rev-vdW-DF2 run on HMe-amd adsorbed on Ni/Si-terminated NiSi(010) (axes b < a < c), HMe-amd: N,N'-dimethylacetamidine finished: d(N_ads–Si_surf), shortest = 1.77 Å, d(C_ads–Si_surf), shortest = 2.02 Å, d(N_ads–Ni_surf), shortest = 2.08 Å, longest C–N bond in the adsorbed species = 1.52 Å, C–C bond length in the adsorbate = 1.53 Å
r²SCAN+rVV10 run on NH2 adsorbed on bare 4H-SiC(11-20), coverage 0.93 per nm², intact finished: length of the shortest adsorbate-to-surface N-Si bond = 1.71 Å, largest-magnitude change in N-H bond length on adsorption (signed) = -0.014 Å